Simulation summary

1. splitting of adsorbed TaNF<sub>2</sub> into adsorbed TaNF and one fluorine adatom on the nitrogen-terminated (10-11) plane of epsilon-phase TaN: optB88-vdW//rev-vdW-DF2 (remark: this method puts whole depositions too far uphill) reaction energy E<sub>rxn</sub>, non-interacting separate adsorbates -0.12 eV
2. amorphous SiO2 with 4.1 OH per nm², reaction O-H* + acetone → O-(acetone·H)*, 1.45 nm² cell: HSE06-D3(BJ)//r2SCAN+rVV10 (remark: not checked against measurements; one patch of a glass that a learned potential made; the slab has a lower form) ΔE<sub>rxn</sub> (separated reactants → adsorbed products, surface annealed) -0.58 eV
3. the reaction Mo(C2H4)F4* → MoF4* + C2H4* on Mo(110): RPBE//rev-vdW-DF2 (remark: this method puts whole depositions too far uphill) reaction energy E<sub>rxn</sub>, non-interacting separate adsorbates -0.47 eV
4. dissociation of adsorbed SiHOH into adsorbed SiOH and H on Mo/Si-terminated tetragonal MoSi<sub>2</sub>(110): r2SCAN+rVV10//rev-vdW-DF2 (remark: not checked against measurements) reaction energy E<sub>rxn</sub>, non-interacting separate adsorbates 0.22 eV